First-principles data

1. SiH3(NMe2) adsorbed on amorphous SiO2 with 4.1 OH per nm², coverage 0.69 per nm², intact: r²SCAN+rVV10 (remark: this method missed its lab check; one small patch, and a learned potential made the glass; the surface is metastable, as it has a lower form) binding energy to the surface (negative if bound) -0.82 eV